- CaIr2ZnSi (P4/nmm): r2SCAN average imaginary part of the interband relative permittivity (800–2500 nm) 35
- hexagonal Y3Zr4 (P63/m): r2SCAN average imaginary part of the interband relative permittivity (800–2500 nm) 42
- Y3Al4Si6 (P-3m1): r2SCAN average imaginary part of the interband relative permittivity (800–2500 nm) 22
- tetragonal ScCo2B2 (I4/mmm): r2SCAN average imaginary part of the interband relative permittivity (800–2500 nm) 23
- monoclinic Nb2IrTe6 (C2/m): r²SCAN+rVV10 average imaginary part of the interband relative permittivity (800–2500 nm) 23
- Zr2PTe (P63/mmc): r2SCAN average imaginary part of the interband relative permittivity (800–2500 nm) 29
- rhombohedral Ni3CuSi6 (R-3m): r2SCAN average imaginary part of the interband relative permittivity (800–2500 nm) 17
- monoclinic Sc3Zn7Ga4 (C2/m): r2SCAN average imaginary part of the interband relative permittivity (800–2500 nm) 41
- tetragonal MgNbRu2 (P4/mmm): r2SCAN average imaginary part of the interband relative permittivity (800–2500 nm) 20
- SrSc2Ga4 (Immm): r2SCAN average imaginary part of the interband relative permittivity (800–2500 nm) 24
- rhombohedral ScRh3Si7 (R-3c): r2SCAN average imaginary part of the interband relative permittivity (800–2500 nm) 16
- rhombohedral LiFe6Ge5 (R-3m): r2SCAN average imaginary part of the interband relative permittivity (800–2500 nm) 39
- orthorhombic ZrTa2P (Cmcm): r2SCAN average imaginary part of the interband relative permittivity (800–2500 nm) 32
- tetragonal Ru4PtGa5 (P4/mmm): r2SCAN average imaginary part of the interband relative permittivity (800–2500 nm) 19
- orthorhombic Ca3Ni2As3 (Cmcm): r2SCAN average imaginary part of the interband relative permittivity (800–2500 nm) 13
- tetragonal Zr5MoZn4 (P4/mmm): r2SCAN average imaginary part of the interband relative permittivity (800–2500 nm) 36
- Hf2Co3Ir (R-3m): r2SCAN average imaginary part of the interband relative permittivity (800–2500 nm) 46
- monoclinic Ag8Zn2Sn (P2/m): r2SCAN average imaginary part of the interband relative permittivity (800–2500 nm) 40
- orthorhombic Y3IrPdAl2Sn2 (Amm2): r2SCAN average imaginary part of the interband relative permittivity (800–2500 nm) 25
- tetragonal Mg3Pd12Au (P4/mmm): r2SCAN average imaginary part of the interband relative permittivity (800–2500 nm) 42
- Rh2GaAl (Pmma): r2SCAN average imaginary part of the interband relative permittivity (800–2500 nm) 19
- rhombohedral BaSr2Zn2Si2 (R-3m): r²SCAN+rVV10 average imaginary part of the interband relative permittivity (800–2500 nm) 13
- orthorhombic ScTi2Sn (Cmcm): r2SCAN average imaginary part of the interband relative permittivity (800–2500 nm) 34
- orthorhombic Zr2NiSi3 (Fmmm): r2SCAN average imaginary part of the interband relative permittivity (800–2500 nm) 36
- orthorhombic TiNiRuRh (Pmmm): r2SCAN average imaginary part of the interband relative permittivity (800–2500 nm) 47
- orthorhombic Ca3YSb2 (Immm): r²SCAN+rVV10 average imaginary part of the interband relative permittivity (800–2500 nm) 5.8
- hexagonal Zr3Cu4Sn2 (P-62m): r2SCAN average imaginary part of the interband relative permittivity (800–2500 nm) 28
- orthorhombic Ca4AuInN2 (Amm2): r2SCAN average imaginary part of the interband relative permittivity (800–2500 nm) 15
- HfPd6Au5 (Cmmm): r2SCAN average imaginary part of the interband relative permittivity (800–2500 nm) 33
- hexagonal Sr5Al5Ge (P-6m2): r2SCAN average imaginary part of the interband relative permittivity (800–2500 nm) 24
- ZrIr4Zn2Ga (P4/mmm): r2SCAN average imaginary part of the interband relative permittivity (800–2500 nm) 17
- tetragonal La2Cu4SnGe3 (P-4m2): r2SCAN average imaginary part of the interband relative permittivity (800–2500 nm) 23